Calculated properties

| Compound | Symmetry | Case | Functional | Remark | Result |
|---|---|---|---|---|---|
| Ge migration along the Σ5 (210)[001] symmetric tilt grain boundary in fcc Cu | - | - | PBEsol | the same calculation in r2SCAN missed its lab check | migration energy of the Ge–vacancy pair on Cu sites along [001] 0.58 eV; migration energy of the Ge–vacancy pair on Cu sites along [12̄0] 0.58 eV; E_m of the Ge interstitial/interstitialcy along [001] 0.67 eV; E_m of the Ge interstitial/interstitialcy along [12̄0] 0.98 eV |
| a-ZrO₂/a-Al₂O₃ stack | - | O atom (bonded to 1 Al at 1.84 Å and 2 Zr at 2.06 to 2.10 Å; 1.7 Å from the defect's centre; 1.3 Å into the amorphous ZrO2 from the interface) at an O vacancy (charge +2; 1.7 Å into the amorphous ZrO2 from the interface) in a stack | r²SCAN ΔSCF on HSE06 geometries | atoms' shifts narrowly missed their lab check; one small model of the interface; includes a wider rearrangement of the stack | ΔBE(O 1s) vs. the interior mean of defect-free amorphous ZrO₂ 0.87 eV |
| amorphous In-Ga-Zn oxide (In:Ga:Zn = 4:1:1) | - | O atom (bonded to 4 In at 2.10 to 2.31 Å), defect-free, quenched sample 1 | r²SCAN | such values missed their lab check; a learned potential made the glass | NQCC C_Q for ¹⁷O -2.15 MHz; η_Q 0.55 |
| Al(N(CH3)2)(CH3)2 adsorbed on Mo(321) | - | - | rev-vdW-DF2 | this method missed its lab check on binding energies; some starts fell apart, so it may be short-lived | harmonic ΔG_ads at 200 °C, 10 Pa -1.53 eV; harmonic ΔG_ads at 300 °C, 10 Pa -1.23 eV; harmonic ΔG_ads at 400 °C, 10 Pa -0.92 eV |
| amorphous ternary oxide containing indium and gallium in a mole ratio of 1 to 1 | - | O atom (neighbours Ga at 1.93 Å (which has 5 O), In at 2.02 Å (5 O), In at 2.13 Å (6 O)), defect-free, quenched sample 3, 1 eV broadening, energy scale calibrated to ZnO's measured peak | r²SCAN with half a core hole | such values missed their lab check; a learned potential made the glass | O K-edge onset energy (σ = 0.25 Mb) 531.55 eV; centre of gravity of the oxygen K-edge X-ray absorption spectrum over 528–548 eV 538.75 eV; location of the 1st of 4 maxima in the O K-edge absorption cross-section 533.1 eV; photon energy of O K-edge absorption peak 2 of 4 535.4 eV; O K-edge absorption peak energy (3rd of 4 peaks) 541.2 eV; X-ray absorption peak energy E_p (O K edge, 4th of 4 peaks) 543.4 eV |
| elementary step CH₃CH₂C* → CH₃CHC* + H* on the Al-terminated (110) surface of γ-TiAl | - | - | optB88-vdW//rev-vdW-DF2 | not checked against measurements | surface reaction energy ΔE, each adsorbate in its own cell -0.03 eV |
| C(CCH)CHCHCHCH ring adsorbed on Al/Ir-terminated IrAl(110) | - | - | rev-vdW-DF2 | this method missed its lab check | formation energy with CH₄(g) and H₂(g) as reference states 7.72 eV |
| Ge(100)-(2×1), with one H on each dimer atom | - | reaction Ge-H* + Ge2H6 → Ge-GeH3* + GeH4, 1.28 nm² cell | r²SCAN+rVV10 | not checked against measurements | reaction energy to the adsorbed products, relative to the separated reactants -0.44 eV; ΔE_rxn (separated reactants → separated products) -0.28 eV; reaction energy for desorption of the gaseous product 0.16 eV |
| the aqueous cleavage of the Si-Si bond of Si(SiH3)2(OH)-SiH3 (a cluster model of silicon) by HF2⁻ | - | 4 further explicit waters, etchant at 1 mol/L, associative path | r²SCAN-D4/SMD//B3LYP-D4 | this method missed its lab check; no saddle was found, so a constrained structure stands in for it | free energy of the second transition state (Si–Si bond breaking) with respect to the isolated reactants at 25 °C 72.0 kJ mol⁻¹ |
| cubic Y2O3 | Ia-3 | interstitial H, charge -1, C3 symmetry, local vibrational mode: the highest of 2, 2-fold degenerate | r²SCAN | - | harmonic frequency ω 1135 cm^-1; wavenumber ν̃ in the harmonic approximation from the smaller displacement set of the XC functional comparison 1137 cm^-1; wavenumber ν̃ in the harmonic approximation for ²H on the defect's H site 815 cm^-1 |
| the gas-phase ion-pair formation e⁻ + Mo(cod)(CO)4 → Mo(cod)(CO)3⁻ + CO⁺ + e⁻ | - | cod: 1,5-cyclooctadiene | r²SCAN-D4//ωB97X-D3(BJ) | not checked against measurements | 0 K thermochemical threshold energy 13.93 eV |
| α-cristobalite SiO2(101) with 4.9 single silanols per nm² | - | reaction O-Hf(C5H5)(NMe2)2* + H2O + H2O → O-Hf(C5H5)(NMe2)(OH)* + HNMe2 + H2O (co-reactant's ligand exchange; following O-H* + HfCp(NMe2)3 → O-Hf(C5H5)(NMe2)2* + HNMe2; the grafted Hf is bonded to one O of the surface), 1.63 nm² cell | r²SCAN+rVV10 | - | ZPE shift of the forward reaction barrier, from the adsorbed state -0.06 eV; ΔE_ZPE of the TS with respect to the separated reactants 0.10 eV; zero-point correction to the co-adsorption energy of both molecules before reaction 0.17 eV; ZPE(separated products) − ZPE(separated reactants) 0.04 eV |